Computed values

[r²SCAN] ZrSSe, 2D sheet (remark: doubtful): electron affinity = 5.07 eV